DFT results

1. Na2ZrO3 (C2/c): DFT-HSE06 calculated VBM–CBM gap 6.2 eV
2. Sc6Pt5 (Immm), (112) surface: r²SCAN+rVV10 surface energy per unit area 1.6 J/m^2
3. Co4AlSi3 (R3): DFT-r2SCAN density ρ 6.61 g/cm3, decomposition energy ΔE_d (compound minus competing phases) 21 meV atom⁻¹, cohesive energy 5.04 eV/atom, DOS(E_F) 0.30 per eV per atom
4. ferroelectric BaAl2O4: DFT-r2SCAN bulk modulus B_0 92 GPa
5. hexagonal ZnTiO3, (01-12) surface plane, against: water: HSE06, as a correction to r²SCAN+rVV10 ionization energy I from DFT-HSE06 7.63 eV, HSE06 electron affinity 2.86 eV
6. CaFeTeO6 (C2), (001) surface plane: r²SCAN+rVV10 ionization potential (semilocal DFT) 4.42 eV, depth of the conduction band minimum below the vacuum level in semilocal DFT 3.58 eV
7. SiP2O7 (P63/m): derived from the study of a defect (r²SCAN, against HSE06's band edges), and from the study of self-trapping (r²SCAN, with the carrier's self-interaction removed) energy cost of replacing a hole with a proton -1.13 eV
8. TbCoC (P42/mmc): DFT-r2SCAN (remark: 4f moments left out) maximum local moment m_max 1.35 μ_B, magnetization 0.00 T, magnitude of the spin polarization at the Fermi level 0.00 %, energy of the lowest non-ferromagnetic order relative to the ferromagnetic state -69 meV per magnetic atom
9. Sc6AuZn5 (Cmmm): DFT-r2SCAN enthalpy of formation -0.5 eV/atom
10. AgCdGaTe3 (Cm): DFT-r2SCAN shear modulus G 16 GPa, E 42 GPa
11. KCdBr3 (C2/c): DFT-HSE06 calculated direct gap E_g^dir 2.75 eV
12. Pt3Cu2 (I4/mmm), spin polarization neglected: DFT-r2SCAN enthalpy of formation -0.1 eV/atom
13. Zr27AsTe26 (P-6m2): DFT-r2SCAN volume 24 Å³ per atom
14. Al2GeTe (I-42d), (110) surface: the study of adsorption in HSE06+D4 (starting from r²SCAN+rVV10's structures) E_ads(H) from HSE06+D4 -0.09 eV
15. NiAs-type CuSn (P63/mmc): r²SCAN, with the LDA for the positron bulk positron lifetime 162.2 ps
16. RhO2 (P42/mnm), (110) surface: DFT-r2SCAN surface energy per unit area 1.5 J/m^2